Computed values

crystal  symmetry  functional  result
monoclinic Sc4RuAl  C2/c  r2SCAN meta-GGA  unscreened Drude plasma energy 2.16 eV; lowest bare plasma energy over all polarisations 2.03 eV; lowest plasmon frequency 12.56 eV; Q_LSP (−ε′/ε″) at 633 nm 0.12; solar absorptance of an opaque sample 44 %; visible transmittance T_vis at a film thickness of 10 nm 32 %
monoclinic Sc2TiNbN4  P2/m  r2SCAN meta-GGA  incompressibility 262 GPa